Computed values

- B2 MgSc (Pm-3m), (110) surface, 12.6 Å film: RPBE (remark: doubtful: it includes the strain energy of another functional's geometry) specific surface energy 1.01 J/m^2
- orthorhombic RuWO$_4$(010) (Cmmm), 3.4-Å-thick slab: r2SCAN (remark: doubtful: it includes the strain energy of another functional's geometry) specific surface energy 0.95 J/m^2
- hexagonal TaSiC$_2$(10-10) (P6$_3$mc), 13.9-Å-thick slab: PET-MAD-S 1.6 (machine-learned potential) specific surface energy 1.77 J/m^2
- B1 cadmium(II) oxide(001), 7.1-Å-thick slab: PBEsol specific surface energy 0.69 J/m^2 [measured: CdO (Fm-3m): mean surface energy 0.5 J/m² (rough surface enthalpy from heat of dissolution of powder, heat of solution calorimetry)]
- tetragonal Cd$_5$Se$_2$Te$_3$(100) (I-4m2), 4.5-Å-thick slab: PBEsol+D3 (remark: doubtful: it includes the strain energy of another functional's geometry) specific surface energy 0.41 J/m^2
- tetragonal lithium manganese arsenate(100) (I-4), 7.5-Å-thick slab: PET-OMat-S (machine-learned potential) specific surface energy 0.57 J/m^2
- HfMoN2 (P-6m2), (11-20) surface, 5.9 Å film: PBE specific surface energy 2.12 J/m^2
- orthorhombic Cs$_4$PF(100) (Pmn2$_1$), 11.4-Å-thick slab: WC specific surface energy 0.26 J/m^2
- 1T-nickel ditelluride(11-20), 3.9-Å-thick slab: r2SCAN (remark: doubtful: it includes the strain energy of another functional's geometry) specific surface energy 0.42 J/m^2
- titanium mononitride(001), 6.4-Å-thick slab: PET-OMat-S (machine-learned potential) specific surface energy 1.09 J/m^2
- MnP-type molybdenum monoarsenide(010) (Pnma), 10.1-Å-thick slab: PBE specific surface energy 1.55 J/m^2
- MgZn3S2Se2 (P3m1), (11-20) surface, 6.0 Å film: PW91 (remark: doubtful: it includes the strain energy of another functional's geometry) specific surface energy 0.43 J/m^2
- orthorhombic MoWSi$_4$(010) (Cmmm), 3.9-Å-thick slab: PET-OMAD-S (machine-learned potential) specific surface energy 2.45 J/m^2
- trigonal Zn$_3$MgO$_4$(11-20) (P3m1), 6.6-Å-thick slab: SevenNet-l3i5 (machine-learned potential) specific surface energy 0.99 J/m^2
- cubic AgTi$_3$(111) (Pm-3m), 11.7-Å-thick slab: r2SCAN specific surface energy 1.85 J/m^2
- B20 CoSi (P213), (001) surface, 11.0 Å film: PET-OMat-S (machine-learned potential) specific surface energy 1.88 J/m^2
- rhombohedral FeNi(11-20) (R-3m), 3.8-Å-thick slab: r2SCAN (remark: doubtful: it includes the strain energy of another functional's geometry) specific surface energy 2.27 J/m^2
- tetragonal Cu$_2$NI(100) (I-4m2), 5.3-Å-thick slab: PET-OMAD-S (machine-learned potential) specific surface energy 0.43 J/m^2
- monoclinic Cu$_3$Ni$_2$(001) (C2/m), 12.1-Å-thick slab: MACE-MPA-0 (machine-learned potential) specific surface energy 2.20 J/m^2
- rocksalt silver(I) chloride(001), 8.2-Å-thick slab: PBEsol specific surface energy 0.20 J/m^2
- monoclinic Ti$_4$CN(100) (C2/m), 4.5-Å-thick slab: PBE specific surface energy 1.83 J/m^2
- monoclinic Ag$_3$KSe$_2$(110) (C2/m), 8.5-Å-thick slab: SevenNet-l3i5 (machine-learned potential) specific surface energy 0.14 J/m^2
- Al2GaNP2 (P3m1), (11-20) surface, 7.3 Å film: MS2 (remark: doubtful: it includes the strain energy of another functional's geometry) specific surface energy 0.64 J/m^2
- CsC8 (P6/mmm), (10-10) surface, 12.9 Å film: PBEsol specific surface energy 2.62 J/m^2